Simulation summary

Formula & Symmetry & Method & C$_{abs}$/V of a small sphere in water (400–700 nm) [μm²/μm³] & C$_{abs}$/V of a small sphere in water (700–1350 nm) [μm²/μm³] \\
\hline
tetragonal LaCo$_2$B$_2$C & I4/mmm, No. 139 & DFT (r2SCAN) & 17 & 4.5 \\
CaCu5In2 & Immm & DFT (r2SCAN) & 25 & 2.4 \\